SrTiSb2 (space group R-3m, #166), (11-20) surface plane, 8.2 Å thick film by HSEsol (remark: doubtful: this k-mesh is coarse for a metal) -> valence band maximum below the vacuum level 3.89 eV